Simulation summary

crystal; case; functional; remark; log10 of the stability constant at 25 °C
reaction [Ce(H2O)8]³⁺ + C4H5NO4²⁻ ⇌ [Ce(C4H5NO4)(H2O)6]⁺ + 2 H2O in aqueous solution; ligand, in any protonation state: L-aspartate; LC-ωPBE-D3(BJ)/SMD//B3LYP-D4 with no outer waters; "the same calculation in ωB97M-V/SMD missed its lab check; the method's mean absolute error on like measurements is 10.4 log units"; 17.4
reaction [Ir(H2O)6]³⁺ + C2H7NO ⇌ [Ir(C2H7NO)(H2O)4]³⁺ + 2 H2O in aqueous solution; ligand, in any protonation state: ethanolamine; r2SCAN-D4/SMD//B3LYP-D4 with 12 explicit outer waters; "the same calculation in ωB97M-V/SMD missed its lab check; the method's mean absolute error on like measurements is 2.9 log units"; 11.4
the aqueous equilibrium [CuI(H2O)4]⁺ + I⁻ ⇌ [CuI2(H2O)3] + H2O; -; PBE0-D3(BJ)/SMD//B3LYP-D4 with no outer waters; "the same calculation in ωB97M-V/SMD missed its lab check; the method's mean absolute error on like measurements is 10.0 log units"; 6.4
reaction [Sn(SO4)(H2O)3] + SO4²⁻ ⇌ [Sn(SO4)2]²⁻ + 3 H2O in aqueous solution; ligand, in any protonation state: sulfate; LC-ωPBE-D3(BJ)/SMD//B3LYP-D4 with no outer waters; "the same calculation in ωB97M-V/SMD missed its lab check; the method's mean absolute error on like measurements is 10.4 log units"; 10.1
displacement of 2 H2O from [Ga(C5H7O2)(H2O)4]²⁺(aq) by C5H7O2⁻(aq) to form [Ga(C5H7O2)2(H2O)2]⁺(aq); ligand, in any protonation state: acetylacetonate; ωB97M-V/C-PCM//B3LYP-D4 with no outer waters; the same calculation in ωB97M-V/SMD missed its lab check; 27.8
reaction [HfF4(H2O)4] + F⁻ ⇌ [HfF5(H2O)2]⁻ + 2 H2O in aqueous solution; -; r2SCAN-D4/SMD//B3LYP-D4 with no outer waters; "the same calculation in ωB97M-V/SMD missed its lab check; the method's mean absolute error on like measurements is 10.1 log units"; 20.6
reaction [Bi(C6H4O2)(H2O)3]⁺ + C6H4O2²⁻ ⇌ [Bi(C6H4O2)2(H2O)]⁻ + 2 H2O in aqueous solution; ligand, in any protonation state: catecholate; r2SCAN-D4/SMD//B3LYP-D4 with 12 explicit outer waters; "the same calculation in ωB97M-V/SMD missed its lab check; the method's mean absolute error on like measurements is 2.9 log units"; 13.1
the aqueous equilibrium [GeF2(H2O)] + F⁻ ⇌ [GeF3]⁻ + H2O; -; LC-ωPBE-D3(BJ)/SMD//B3LYP-D4 with no outer waters; "the same calculation in ωB97M-V/SMD missed its lab check; the method's mean absolute error on like measurements is 10.4 log units"; 19.5